Within TASK, interstitial C close to the interface of a nitrided SiO2 layer on 4H-SiC(11-20) (0.1 Å into the amorphous SiO2 from interface 2, bonded to 1 H + 1 N + 1 Si at charge +2, bonded to 1 O + 2 Si at charge -2) (remark: one site in one model; a metastable level in HSE06; includes a wider rearrangement of the stack; its rebonding leaves an atom further out short of a bond; not converged with the cell's size; the same calculation in HSE06 missed its lab check) is found to have a defect level (-1/-2) above EV of 4H-SiC of 2.89 eV. Within TASK, an extra carbon atom in an interstitial position near the Al2O3/SiC(0001) boundary (4H polytype) (2.8 Å into the amorphous Al2O3 from interface 1, the Si face, (0001), of 4H-SiC against Al2O3, bonded to 1 Al + 2 O at charge +2, bonded to 2 Al + 1 H + 1 O at charge -2) (remark: one site in one model; its rebonding leaves an atom further out short of a bond; the defect moves or rebonds away from this site; the same calculation in HSE06 missed its lab check) is found to have a defect level (0/-1) above EV of 4H-SiC of 1.55 eV and a defect level (-1/-2) above EV of 4H-SiC of 2.41 eV.